Calculated properties

According to DFT (PBEsol), monoclinic ordered Cs1.5Rb0.5PdTe2 [C2] (at 4 GPa) (remark: without LO-TO splitting) has a highest zone-center phonon of 222 cm-1.

According to DFT (PBEsol), Sc3Zn2Ge [P-3m1] (remark: without LO-TO splitting) has a highest zone-center phonon of 251 cm-1.

At the DFT (PBEsol) level, rhombohedral IGZO (InGaZnO4) [R3m] (at 5 GPa) (remark: without LO-TO splitting) shows a highest zone-center phonon of 653 cm-1.

According to r2SCAN meta-GGA, Ta8MnMo [P-1] (at 7.5 GPa) (remark: without LO-TO splitting) has a highest zone-center phonon of 258 cm-1.

At the PET-OMat-S (machine-learned potential) level, TaAg2 [Cmcm] (remark: without LO-TO splitting) shows a highest zone-center phonon of 178 cm-1.

At the GFN1-xTB (tight binding) level, Ga4NP2As [Cm] (remark: without LO-TO splitting) shows a highest zone-center phonon of 386 cm-1.

According to PET-OMAD-S (machine-learned potential), CaHg2Sb2 [P-3m1] (remark: without LO-TO splitting) has a highest zone-center phonon of 145 cm-1.

According to DFT (PBEsol), trigonal ordered In0.5Ga0.5P0.5Sb0.5 [P3m1] (remark: without LO-TO splitting) has a highest zone-center phonon of 328 cm-1.

According to r2SCAN+D3(BJ), rhombohedral scandium iodide (ScI3) [R-3] (remark: without LO-TO splitting) has a highest zone-center phonon of 256 cm-1.

At the DFT (PBEsol) level, trigonal BaIrSiO6 [P312] (remark: doubtful; without LO-TO splitting) shows a highest zone-center phonon of 735 cm-1.

According to DFT-LDA, tetragonal ordered In0.5Ga0.25Al0.25Sb [I-4] (remark: without LO-TO splitting) has a highest zone-center phonon of 314 cm-1.

According to AM05, Ni2Si3 [P63/mmc] (remark: without LO-TO splitting) has a highest zone-center phonon of 386 cm-1.

According to MACE-MPA-0 (machine-learned potential), tetragonal ordered Cs0.5Rb0.5CaAs [P4mm] (remark: without LO-TO splitting) has a highest zone-center phonon of 203 cm-1.

According to rVV10, Hf2ZrPbSe8 [P3m1] (remark: without LO-TO splitting) has a highest zone-center phonon of 236 cm-1.

At the EAM (force field) level, trigonal Pd2CuAl3 [P-3m1] (remark: without LO-TO splitting) shows a highest zone-center phonon of 255 cm-1.

At the DFT (PBEsol) level, hexagonal WZrGe2 [P-6m2] (remark: without LO-TO splitting) shows a highest zone-center phonon of 276 cm-1.

According to PET-MAD-S 1.6 (machine-learned potential), hexagonal CaRh3GaGe [P-6m2] (remark: without LO-TO splitting) has a highest zone-center phonon of 285 cm-1.

At the DFT (PBEsol) level, tetragonal MgAg2TiSe4 [I-4] (remark: without LO-TO splitting) shows a highest zone-center phonon of 318 cm-1.

At the HSE06 hybrid DFT level, cubic Ag3SO4F [P-43m] (uniaxial [110] strain of -1%) (remark: without LO-TO splitting) shows a highest zone-center phonon of 1087 cm-1.

According to r2SCAN meta-GGA, tetragonal HfCo2Cu [P4/mmm] (remark: without LO-TO splitting) has a highest zone-center phonon of 261 cm-1.

At the r2SCAN meta-GGA level, tetragonal Cr4Ga [I4/m] (remark: without LO-TO splitting) shows a highest zone-center phonon of 344 cm-1.

At the DFT (PBEsol) level, trigonal In6P3AsSb2 [P3m1] (remark: without LO-TO splitting) shows a highest zone-center phonon of 308 cm-1.

At the vdW-DF-cx level, orthorhombic SrO4I2 [Ccce] (remark: doubtful: it relaxed to a cell whose proportions differ from the given one's by over 8%; without LO-TO splitting) shows a highest zone-center phonon of 642 cm-1.

According to r2SCAN meta-GGA, tetragonal Hf2TaIr [P4/mmm] (remark: without LO-TO splitting) has a highest zone-center phonon of 173 cm-1.

At the r2SCAN meta-GGA level, monoclinic MgMn3SeSTe2 [Pm] (fixed MgCd3SeSTe2 cell) (remark: without LO-TO splitting) shows a highest zone-center phonon of 258 cm-1.

According to HSE06 hybrid DFT, trigonal TiNbNi2Zn2 [P-3m1] (remark: without LO-TO splitting) has a highest zone-center phonon of 311 cm-1.

According to HSE06 hybrid DFT, trigonal Sc2O2Se [P-3m1] (remark: without LO-TO splitting) has a highest zone-center phonon of 518 cm-1.

At the r2SCAN meta-GGA level, tetragonal CuAl3P2Se2 [P-4m2] (remark: without LO-TO splitting) shows a highest zone-center phonon of 454 cm-1.

At the r2SCAN meta-GGA level, trigonal Sc3GaAl2N6 [P3m1] (fixed In3GaAl2N6 cell) (remark: without LO-TO splitting) shows a highest zone-center phonon of 752 cm-1.

According to SevenNet-l3i5 (machine-learned potential), tetragonal HfPtCu2 [P4/mmm] (remark: without LO-TO splitting) has a highest zone-center phonon of 173 cm-1.

At the r2SCAN meta-GGA level, trigonal ordered In0.5Ga0.5As0.75Sb0.25 [P3m1] (remark: without LO-TO splitting) shows a highest zone-center phonon of 250 cm-1.

At the vdW-DF3-opt2 level, cubic HfTaF6 [Fm-3m] (remark: doubtful: a missing or small moment may come from starting with too little spin, or none; without LO-TO splitting) shows a highest zone-center phonon of 535 cm-1.